First-principles data

At the r2SCAN on r2SCAN+rVV10 geometries level, the reaction Si-O + H2O → Si-OH + H-O of one molecule with one Si-O bond in Si22C22O33H66 model of organosilicate glass (SiCOH) with a methyl-to-silicon ratio of 1 (at one 1.65 Å bond picked for a low transition state and for a low product, with the attacked Si bonded to 3 O and 1 C, and the leaving O to 2 Si at an angle of 128° to the bond) (remark: barely checked against measurements; the glass is a bond-switching model; probably about 0.2 eV too low, to judge by coupled cluster on molecules) shows a transition-state energy (relative to the free gas and the empty glass) of 1.17 eV and an activation barrier (from the molecule's lowest state beside the bond) of 1.45 eV.
At the r2SCAN+rVV10 level, the reaction TiCl4 → TiCl2* + Cl* + Cl* (in which further bonds part too) on clean (110) surface of molybdenum (1.12 nm² cell) (remark: this method missed its lab check on barriers; a higher saddle may lie on the way; an unconfirmed saddle; the saddle may be that of another motion) shows a transition-state energy (relative to the separated reactants) of -4.06 eV and a largest barrier from a minimum on the path itself of 0.00 eV.
At the r2SCAN+rVV10 level, the reaction [C4H9S]* + HfCl4 → Cl* + [C4H9S]HfCl3 at a full inhibitor layer of butanethiol (bound by BuSH + OH* → C4H9S* + H2O; 3.3 per nm²) on a-HfO2 with an OH site density of 6.7 sites/nm² (1.19 nm² cell) (remark: not checked against measurements; from a constrained structure, not a true saddle; one patch of a glass that a learned potential made; the products lie above the transition state) shows a transition-state energy (relative to the separated reactants) of -0.41 eV.
According to rev-vdW-DF2//r2SCAN+rVV10, the reaction HfCp(NMe2)3 → C11H22HfN3* + H* (by C-H scission; HfCp(NMe2)3 = (cyclopentadienyl)tris(dimethylamido)hafnium) at a full inhibitor layer of butanal (bound by butanal → C4H7O* + ½ H2; 4.0 per nm²) on clean (110) surface of tungsten (1.48 nm² cell) (remark: not checked against measurements) has a transition-state energy (relative to the separated reactants) of 1.55 eV, an activation barrier (from the adsorbed state) of 2.11 eV and a shift of the transition-state energy by the inhibitor (inhibited less uninhibited surface, each at its best site) of 4.22 eV.
At the rev-vdW-DF2//r2SCAN+rVV10 level, the reaction Ru(tmm)(CO)3 → Ru(tmm)(CO)2* + CO (Ru(tmm)(CO)3 = tricarbonyl(trimethylenemethane)ruthenium) at a full inhibitor layer of butanethiol (bound by BuSH + OH* → C4H9S* + H2O; 3.0 per nm²) on hydroxylated monoclinic ZrO2 (-111) surface with a bridging OH density of 4.5 nm⁻² (1.33 nm² cell) (remark: not checked against measurements; an unconfirmed saddle) shows a transition-state energy (relative to the separated reactants) of 1.26 eV, an activation barrier (from the adsorbed state) of 1.89 eV and a shift of the transition-state energy by the inhibitor (inhibited less uninhibited surface, each at its best site) of 0.34 eV.
At the rev-vdW-DF2 on r2SCAN+rVV10 geometries level, the reaction Si-C + NH3 → Si-NH2 + H-C of one molecule with one Si-C bond in a-SiOCN containing 11 at.% H (Si40O40N18C10H14 cell) (at one 1.84 Å bond picked as typical, with the attacked Si bonded to 1 O and 3 C, and the leaving C to 2 H and 2 Si at angles of 105°, 109° and 114° to the bond) (remark: barely checked against measurements; the glass is a bond-switching model; probably about 0.2 eV too low, to judge by coupled cluster on molecules) shows a transition-state energy (relative to the free gas and the empty glass) of 2.40 eV.
At the rev-vdW-DF2//r2SCAN+rVV10 level, the reaction N-H* + HfCp(NMe2)3 → N-Hf(C5H5)(NMe2)2* + HNMe2 (HfCp(NMe2)3 = (cyclopentadienyl)tris(dimethylamido)hafnium) at a full inhibitor layer of methanesulfonic acid (bound by MeSO3H + NH2* → CH3SO3* + NH3; 3.4 per nm²) on a-Si3N4 with 4.3 NH2/nm² and 4.3 NH/nm² (1.16 nm² cell) (remark: not checked against measurements; a spectator ligand has slipped on or left its metal; from a constrained structure, not a true saddle; its edge-sharing tetrahedra may be unusually reactive; one patch of a glass that a learned potential made; the slab has a lower form) shows a transition-state energy (relative to the separated reactants) of 2.00 eV, an activation barrier (from the adsorbed state) of 2.71 eV and a shift of the transition-state energy by the inhibitor (inhibited less uninhibited surface, each at its best site) of 2.30 eV.
According to HSE06-D3(BJ)//r2SCAN+rVV10, the reaction O-H* + Ru(dmpd)2 → O-Ru(dmpd)* + Hdmpd (Ru(dmpd)2 = bis(2,4-dimethylpentadienyl)ruthenium) at a full inhibitor layer of bis(dimethylamino)dimethylsilane (bound by SiMe2(NMe2)2 + H* → SiC4H12N* + C2H7N; 0.7 per nm²) on methylated a-SiO2 representing SiOCH, with surface densities of 2.8 nm⁻² for Si-CH3 and 1.4 nm⁻² for OH (1.45 nm² cell) (remark: not checked against measurements; a higher saddle may lie on the way; from a constrained structure, not a true saddle; one patch of a glass that a learned potential made; the slab may have a lower form; the true top may be higher) has a transition-state energy (relative to the separated reactants) of 2.20 eV, an activation barrier (from the adsorbed state) of 3.01 eV and a shift of the transition-state energy by the inhibitor (inhibited less uninhibited surface, each at its best site) of 1.85 eV.
At the rev-vdW-DF2//r2SCAN+rVV10 level, the reaction N-H* + BCl3 → N-BCl2* + HCl on amorphous Si2N2O with 1.7 NH2, 3.4 OH and 3.4 NH per nm² (1.18 nm² cell) (remark: r2SCAN+rVV10 missed its lab check on barriers; its edge-sharing tetrahedra may be unusually reactive; one patch of a glass that a learned potential made; the slab has a lower form) shows a transition-state energy (relative to the separated reactants) of -0.74 eV.
According to HSE06-D3(BJ)//r2SCAN+rVV10, the reaction AlMe3 → AlMe2* + Me* (AlMe3 = trimethylaluminium) at a full inhibitor layer of aniline (bound by aniline + OH* → C6H6N* + H2O; 4.5 per nm²) on amorphous Al2O3 with 7.2 OH per nm² (1.11 nm² cell) (remark: not checked against measurements; from a constrained structure, not a true saddle; one patch of a glass that a learned potential made; the slab has a lower form) has a transition-state energy (relative to the separated reactants) of 1.45 eV, an activation barrier (from the adsorbed state) of 1.96 eV and a shift of the transition-state energy by the inhibitor (inhibited less uninhibited surface, each at its best site) of 2.78 eV.
According to rev-vdW-DF2//r2SCAN+rVV10, the reaction Ru(chd)(CO)3 → Ru(chd)(CO)2* + CO* (Ru(chd)(CO)3 = tricarbonyl(1,3-cyclohexadiene)ruthenium) at a full inhibitor layer of aniline (bound by aniline → C6H6N* + ½ H2; 1.9 per nm²) on clean (0001) surface of ruthenium (1.57 nm² cell) (remark: not checked against measurements; from a constrained structure, not a true saddle) has a transition-state energy (relative to the separated reactants) of -3.46 eV and a shift of the transition-state energy by the inhibitor (inhibited less uninhibited surface, each at its best site) of -0.03 eV.
At the optB88-vdW//r2SCAN+rVV10 level, the reaction [C4H7O]* + Mo(NtBu)2(NMe2)2 → NMe2* + [C4H7O]Mo(NtBu)2(NMe2)* (Mo(NtBu)2(NMe2)2 = bis(tert-butylimido)bis(dimethylamido)molybdenum) at a full inhibitor layer of butanal (bound by butanal → C4H7O* + ½ H2; 5.6 per nm²), less one molecule per cell, on TiN(100) (clean surface) (1.78 nm² cell) (remark: not checked against measurements; an unconfirmed saddle) shows a transition-state energy (relative to the separated reactants) of 1.25 eV and an activation barrier (from the adsorbed state) of 2.32 eV.